Computed values

Task: estimate the PBEsol result for Ta2VMoO6 [R3] (remark: doubtful: the cell and its end members may not have kept one structure).
Answer: enthalpy of mixing ΔH_mix from the R3 end members V3MoO6 and Ta3MoO6 -50.75 meV/atom